DFT results

B2 CoTi, (110) surface plane, 10.5 Å film by PBE -> work function 4.1 eV
nickel indium antimonide Ni₃In₂Sb₂, (001) thin film, about 10 Å thick (on the ordered crystal's own axes), with Cu for the outermost Ni by PBE -> work function 4.4 eV